First-principles data

crystal  space group  case  functional  result
rhombohedral ScInO3  No. 161  -  r2SCAN  shear modulus 76 GPa; Young's modulus 200 GPa
Cs6SiTeF8  Fm-3m  -  r2SCAN+rVV10  volume 24.6 Å³ per atom
tetragonal Cd7Zn2S8Cl2  No. 115  -  G₀W₀@r2SCAN  calculated band gap by G0W0 2.76 eV
hexagonal Li2Ni4O5  No. 186  -  r2SCAN+U+rVV10  share of the equilibrium shape on its main form of face 77 %; elongation of the equilibrium shape 1
cubic La3Y2Al3O12(110) slab  No. 230  -  r2SCAN  ionization potential 4.16 eV
rhombohedral KTaN2  No. 166  spin-paired calculation  r2SCAN+rVV10  volume 13.5 Å³ per atom
monoclinic Li3TlF6  No. 14  -  r2SCAN+rVV10  bulk modulus 56 GPa
rhombohedral SrTh3CN3  No. 160  -  HSE06  density 9.58 g/cm³; energy above competing phases 41 meV/atom
orthorhombic Cd2Zn2PSeSBr  No. 17  -  DD-r2SCANH with spin-orbit coupling  excess of the least direct gap over the band gap by DD-r2SCANH 0.00 eV
monoclinic Mg8Cd16Zn7PdO32(110) slab  No. 12  -  r2SCAN  surface energy 0.81 J/m²
tetragonal Pr5Sb2Te2  No. 129  -  r2SCAN+rVV10  density 6.85 g/cm³; energy above competing phases 19 meV/atom; states at Fermi level 0.57 per eV per atom
tetragonal LaNi9Ge4  No. 140  -  r2SCAN  net moment 0.00 μB per atom